Computed values

According to ωB97M-V/C-PCM//B3LYP-D4, Si-O scission by HF with H3PO4 (aqueous, SiO2 modeled as the cluster Si(OSiH3)3-OH) (1 M pre-complexed etchant, +3 explicit H2O, associative route) (remark: this method missed its lab check) has a Gibbs free energy of the first intermediate (adduct) relative to the separated reactants at 25 °C of 43.3 kJ/mol.
At the ωB97M-V/C-PCM//B3LYP-D4 level, Si–Si bond scission in SiF3-Si(SiH3)(GeH3)2 (SiGe cluster model) by aqueous F⁻ (3 added explicit waters, c(etchant) = 1 mol/L, along the associative path) (remark: this method missed its lab check) shows a Gibbs free energy of the first intermediate (adduct) relative to the separated reactants at 25 °C of -28.5 kJ/mol, a Gibbs energy of the Si–O bond-forming transition state (TS2) at 25 °C measured from the reactants at infinite separation of -16.0 kJ/mol, a free energy of intermediate 2 (an adduct) with respect to the isolated reactants at 25 °C of -18.6 kJ/mol, a Gibbs energy of the third transition state relative to the separated reactants (Si-Si breaks and H transfer, 25 °C) of 11.8 kJ/mol, a free-energy change for forming the third intermediate (cleaved bond, new group at the reaction centre) from the separated reactants at 25 °C of -2.5 kJ/mol and a product-complex free energy at 25 °C, referenced to the free reactants of -121.0 kJ/mol.
At the r²SCAN-D4/SMD//B3LYP-D4 level, the wet-etch step in which HF in water breaks the Ge-O bond of Ge(OH)3-OSiH3 (cluster model of the oxide formed on SiGe) (etchant 1 mol dm⁻³, 1 additional explicit solvent water, associative mechanism) (remark: this method missed its lab check; a structure keeps a stray imaginary mode) shows a Gibbs free energy of the first intermediate (adduct) relative to the separated reactants at 25 °C of 0.0 kJ/mol.
According to ωB97M-V/SMD//B3LYP-D4, the aqueous cleavage of the Si-N bond of SiCl(OH)2-NHSiH3 (a cluster model of nitride with leftover Cl) by F⁻ (3 further explicit waters, etchant at 1 mol/L, associative path) (remark: this method missed its lab check) has a Gibbs free energy of the first intermediate (adduct) relative to the separated reactants at 25 °C of -16.6 kJ/mol, a relative Gibbs energy of TS2 (hydrogen transfer, 25 °C, separated reactants as zero) of 60.5 kJ/mol, a free energy of intermediate 2 (an adduct) with respect to the isolated reactants at 25 °C of 52.8 kJ/mol and a free energy of the third transition state (Si-N bond breaking) with respect to the isolated reactants at 25 °C of 62.1 kJ/mol.
At the ωB97M-V/C-PCM//B3LYP-D4 level, aqueous HF2⁻ cleavage of the Si-As bond of the SiF3-AsH2 cluster, a model of arsenic-doped silicon (3 added explicit waters, c(etchant) = 1 mol/L, along the associative path) (remark: this method missed its lab check) shows a Gibbs free energy of the first intermediate (adduct) relative to the separated reactants at 25 °C of -10.5 kJ/mol, a free energy of the second transition state (Si–F bond formation and hydrogen transfer) with respect to the isolated reactants at 25 °C of 7.0 kJ/mol, a free energy of intermediate 2 (an adduct) with respect to the isolated reactants at 25 °C of -3.3 kJ/mol, a Gibbs free energy of the third transition state (Si–As cleavage with 2 H transfers) relative to the separated reactants at 25 °C of 5.5 kJ/mol and a product-complex free energy at 25 °C, referenced to the free reactants of -121.2 kJ/mol.
At the PBE0-D3(BJ)/SMD//B3LYP-D4 level, the aqueous cleavage of the Si-O bond of Si(OH)F2-OSiH3 (a cluster model of SiO2) by H3PO4 (3 further explicit waters, etchant at 1 mol/L, associative path) (remark: this method missed its lab check) shows a Gibbs free energy of the first intermediate (adduct) relative to the separated reactants at 25 °C of 19.1 kJ/mol and a product-complex free energy at 25 °C, referenced to the free reactants of 19.2 kJ/mol.
At the ωB97M-V/C-PCM//B3LYP-D4 level, the aqueous cleavage of the Ga-O bond of Ga(OH)2(H2O)-OSn(OH)3 (a cluster model of an oxide of In, Ga, Zn or Sn, such as IGZO or ITO) by HF2⁻ (microsolvated by 3 extra waters, 1 mol/L etchant, metal binds the entering ligand first) (remark: this method missed its lab check; includes the metal's uptake of water; the metal may hold too few waters; forms with a further bridge, which can be much lower, were left out) shows a relative free energy ΔG of IM1 at 25 °C (bond still intact, new ligand other than water at the metal centre, separated reactants taken as zero) of -104.7 kJ/mol, a free energy of the second transition state (Ga–F bond formation and hydrogen transfer) with respect to the isolated reactants at 25 °C of -101.2 kJ/mol, a ΔG of the second intermediate vs. separated reactants (bond intact, new ligand other than H2O on the metal, 25 °C) of -134.2 kJ/mol and a free energy of the third transition state (Ga-O bond breaking) with respect to the isolated reactants at 25 °C of -95.1 kJ/mol.